Calculated properties

[r2SCAN+rVV10//rev-vdW-DF2] *SiHN(C(CH3)(NCH3))(CH3) → *Me-amd + *SiH over Ru(10-11), Me-amd: N,N'-dimethylacetamidinate (remark: not checked against measurements): reaction energy (each species adsorbed separately) = -0.63 eV